Computed values

crystal & system & functional & remark & ¹⁷O NMR quadrupolar coupling parameter C_Q [MHz] \\
\hline
amorphous InGaZnO$_{4}$ cooled from the melt at 270 K/ps & O atom (bonded to 1 In, 2 Ga and 1 Zn; 2.62 Å from the defect) at an O vacancy holding one H (charge +1; as H on metal; the missing O was bonded to 2 In and 1 Ga; nearest metals Ga at 1.9 Å, In at 2.3 Å, In at 2.6 Å, Zn at 2.8 Å and In at 3.1 Å) & LAK on r2SCAN geometries & such values missed their lab check; a learned potential made the glass & 2.90 \\